## ordered Cs1.5K0.5S [P-4m2], barium replacing cesium (site 2 of 3), substituted fraction x = 1/12
SevenNet-l3i5 (machine-learned potential) results
substitution energy: -1.35 eV

## SrCuMnSe3 [P2_1/m]
SevenNet-l3i5 (machine-learned potential) results
volume: 22.8 Å³/atom

## Pt3Cu4Al [R3m]
PBEsol results
density of states within about 0.2 eV of the Fermi level: 0.517 states/eV per atom
shear modulus (Hill average): 69.21 GPa
Young's modulus (Hill average): 185.7 GPa
elastic constant C11: 319.3 GPa
elastic constant C12: 141.7 GPa
elastic constant C13: 132.9 GPa

## Ti2Pt2NiCuAl2 [P-4m2], manganese replacing copper, substituted fraction x = 1/4
r²SCAN results
lattice constant a: 4.299 Å
lattice constant c: 6.066 Å
mean distance from the doped site to its 8 nearest neighbours: 2.621 Å
change in volume per atom: -0.600 %

## Y4GeSnSe2 [I-4m2], neutral selenium on the germanium site, supercell size: 32 atoms, reference: pure elements
HSE06 results
remark: doubtful: it includes the strain energy of another functional's geometry
formation energy: -2.29 eV

## Au6Ag5Ge [C2/m]
MACE-MPA-0 (machine-learned potential) results
formation energy: -0.01 eV/atom

## ordered Mg0.5Cd0.5S [Cm]
PBEsol results
elastic Debye temperature: 262.1 K

## In2Ga2SeTe3 [Cm]
PBEsol results
volume: 25.6 Å³/atom

## HfTi2Se, (110) slab, roughly 10 angstroms thick, using the ordered phase's crystallographic axes
rev-vdW-DF2 results
density of states within about 0.2 eV of the Fermi level: 0.832 states/eV per atom

## Hf2PdP2 [P63/mmc]
PBEsol results
bulk modulus: 172 GPa

## CaYIn6 [P4/mmm], hafnium replacing yttrium, substituted fraction x = 1/4
HSE06 results
remark: doubtful: it includes the strain energy of another functional's geometry
substitution energy: 1.58 eV

## Y3RhPd2Sn3 [P-62m]
PBEsol results
formation energy: -1.00 eV/atom

## TaMn4Ru [F-43m], copper replacing ruthenium, substituted fraction x = 1/4
TPSS results
remark: doubtful: the average over energy may be far from the value at the Fermi level itself, and can even change the other way
density of states within about 0.4 eV of the Fermi level: 1.267 states/eV per atom

## Cu5Ge [C2/m], (100) surface, 11.4 Å film
PBEsol results
work function: 4.35 eV

## Cr3Si [Pm-3n]
PBEsol results
formation energy: -0.40 eV/atom
experimental value: formation enthalpy = -30 kcal/mol (298 K)

## Ca4Ag3AuPb8 [I-42m]
HISS results
remark: doubtful: it includes the strain energy of another functional's geometry
energy of mixing from CaAgPb2 and CaAuPb2 in the P4/nmm structure: -1.855 meV/atom

## SrMgRh4 [F-43m], neutral oxygen interstitial, supercell size: 24 atoms
HSE06 results
density of states within about 0.4 eV of the Fermi level: 0.542 states/eV per atom

## Ti2Pd3(010) surface [Cmcm], 4.7 Å slab
PET-OMat-S (machine-learned potential) results
surface energy: 1.45 J/m2

## Cd3SeTe2 [C222]
HSE06 results
computed widest gap near the Fermi level: 1.383 eV
computed gap between filled and empty levels: 1.383 eV

## Fe2Pt9Au [P4/mmm]
PBEsol+DMFT results
largest lasting moment of a d shell in the paramagnet: 2.932 μB
largest instantaneous moment of a d shell: 3.068 μB

## Sr2SnS3Se [Ama2], neutral Sn-on-Sr antisite (7-fold site), 28-atom cell, from the pure elements
optB88-vdW results
remark: doubtful: it includes the strain energy of another functional's geometry
formation energy: 3.80 eV

## Pd3Ga [P6_3/mmc]
PET-MAD-S 1.6 (machine-learned potential) results
shear modulus (Hill average): 16.59 GPa
Young's modulus (Hill average): 48.03 GPa
elastic constant C11: 194.6 GPa
elastic constant C12: 133.9 GPa
elastic constant C13: 119.0 GPa
elastic constant C33: 236.2 GPa

## In2AlN3 [P6_3mc], neutral aluminum-site vacancy, supercell size: 48 atoms
SCAN+rVV10 results
net spin moment of the cell: 3 μB
largest spin moment on one atom: 0.577 μB

## SrPd2Au4(100) surface [I4/mmm], 3.5 Å slab
r²SCAN results
density of states within about 0.2 eV of the Fermi level: 0.607 states/eV per atom

## Mn3Ge [Fm-3m]
PBEsol results
remark: doubtful
density of states within about 0.4 eV of the Fermi level: 0.811 states/eV per atom
spin polarisation near the Fermi level: 75.23 %
largest spin moment on one atom: 2.561 μB
experimental value: Mn3Ge (hexagonal, P63/mmc): ordered moment = 2 μB (for Mn, neutron diffraction)

## Sc3In2AlN6 [Pm], neutral nitrogen-site vacancy (site 6 of 6), supercell size: 48 atoms, reference: pure elements
PBEsol results
remark: doubtful: it relaxed to a cell whose proportions differ from the given one's by over 8%
formation energy: 1.90 eV

## SrFeO2Cl [C2/m], (110) surface, 10.8 Å film
HSE12s results
remark: not the ground state
largest spin moment on one atom: 4.144 μB

## rock-salt lead selenide [Fm-3m], ruthenium replacing lead, substituted fraction x = 1/16
HSE06 results
computed gap between filled and empty levels: 0.413 eV

## CaYPt4In2(11-20) surface [P-6m2], 9.1 Å slab
HSE12 results
density of states within about 0.2 eV of the Fermi level: 0.328 states/eV per atom

## FrZnAs(11-20) surface [P-6m2], 8.5 Å slab
HSE06 results
mean distance to the nearest neighbour: 2.766 Å
distance between the film's outermost nuclei: 7.817 Å
shortest distance between two atoms: 2.310 Å

## Lu2MoO6(101) surface [I-42m], 7.7 Å slab
PBEsol results
electron affinity: 3.27 eV

## TiVN [Cmmm]
RPA@r²SCAN results
energy of mixing from Ti2N and V2N in the P42/mnm structure: -6.553 meV/atom